Mg4TeSe3 in P-43m by r2SCAN+rVV10 -> magnetic moment 0.0 μB per atom
ZnKSb in P6₃/mmc, hexagonal by r2SCAN+rVV10 -> magnetic moment 0.0 μB per atom
MnCaLi₃N₃ in R3̄, rhombohedral by r2SCAN -> magnetic moment 0.0 μB per atom
Sb₃AsTe₃ in R3̄m, rhombohedral by r2SCAN+D4 -> magnetic moment 0.0 μB per atom
Fe₄VTi₅ in P4/mmm, tetragonal by r2SCAN -> magnetic moment 0.0 μB per atom
zircon-type LuPO₄ by r2SCAN -> magnetic moment 0.0 μB per atom
NbCu₂KSe₄ in Ama2, orthorhombic by r2SCAN+rVV10 -> magnetic moment 0.0 μB per atom
Cu₃Sr₂ in Cmcm, orthorhombic by r2SCAN -> magnetic moment 0.0 μB per atom
Nd₄PbTe₃ in Cmmm, orthorhombic by r2SCAN (remark: 4f moments left out) -> magnetic moment 0.0 μB per atom
InZn₃CuS₅ in C222₁, orthorhombic by r2SCAN -> magnetic moment 0.0 μB per atom
ZnMg₄Ca in Pmma, orthorhombic by r2SCAN -> magnetic moment 0.0 μB per atom
LiGeSbTe₃ in P3m1, trigonal by r2SCANh -> magnetic moment 0.0 μB per atom
Al₅InCa₅ in P6̄m2, hexagonal by r2SCAN -> magnetic moment 0.0 μB per atom
Nb₃TiN₆ in P2₁/m, monoclinic by r2SCAN -> magnetic moment 0.0 μB per atom
GaAu in P2₁/m, monoclinic by r2SCAN -> magnetic moment 0.0 μB per atom
Ag(C4H6N2S)(NO3) in P21 by r2SCAN+rVV10 -> magnetic moment 0.0 μB per atom
HfFeAs in Pnma by r2SCAN -> magnetic moment 0.0 μB per atom
GaHf₄N₂ in Cmcm, orthorhombic by r2SCAN -> magnetic moment 0.0 μB per atom
α-W₂GdKO₈ by r2SCAN+U (remark: the magnetic order is undecided) -> magnetic moment 0.0 μB per atom
CrBiCa₂O₆ in Cmc2₁, orthorhombic by r2SCAN+rVV10 (remark: the magnetic order is undecided) -> magnetic moment 0.1 μB per atom
AlAcCa in P6₃/mmc, hexagonal by r2SCAN -> magnetic moment 0.0 μB per atom
Co8InO4(PO4)3F4 in P1 by r2SCAN+U -> magnetic moment 0.0 μB per atom
Li2GeO3 in Cmc21 by HSE06 -> magnetic moment 0.0 μB per atom
InCu₂Zr₂ in P4₂/mnm, tetragonal by r2SCAN (remark: the magnetic order is undecided) -> magnetic moment 0.2 μB per atom